First-principles data

a Si dangling bond (backed by two C and one N) near the interface of nitrided SiO2 on 4H-SiC(11-20) (0.6 Å into the 4H-SiC from interface 1, total charge 0, reaction: Si-H + H′2 → Si-H′ + HH′) was studied in HSE06 (remark: one path at one site in one model; an end point may not be fully relaxed; the path dips below its start; this method missed its lab check), where its reactant-state energy measured from the neutral passivated site and a gas-phase H₂ molecule at infinite separation equals 0.53 eV.
Within r²SCAN+rVV10, a onefold-coordinated O dangling bond (one Si neighbour) near the interface of SiO₂ on Si(001), model 2 (3.4 Å into the amorphous SiO2 from interface 2, total charge 0, reaction: O-H + H′2 → O-H′ + HH′) (remark: one path at one site in one model; the same calculation in HSE06 missed its lab check) is found to have a reactant-state energy measured from the neutral passivated site and a gas-phase H₂ molecule at infinite separation of 0.25 eV, an energy at the top of the reaction barrier, taking the isolated uncharged passivated site plus H₂ in vacuum as zero of 2.78 eV and a final-state energy E_FS measured from the neutral passivated site and gas-phase H₂ at infinite separation of 0.21 eV.
Within r²SCAN+rVV10, a 2Si+1Ga-backed N dangling-bond trap near Si₃N₄ on polar-face GaN (1.5 Å into the amorphous Si3N4 from interface 1, the Ga face, (0001), of GaN against Si3N4, total charge 0, reaction: N-H + H′2 → N-H′ + HH′) (remark: one path at one site in one model; not checked against measurements) is found to have a reactant-state energy measured from the neutral passivated site and a gas-phase H₂ molecule at infinite separation of 0.70 eV, an energy at the top of the reaction barrier, taking the isolated uncharged passivated site plus H₂ in vacuum as zero of 2.15 eV and a final-state energy E_FS measured from the neutral passivated site and gas-phase H₂ at infinite separation of 0.70 eV.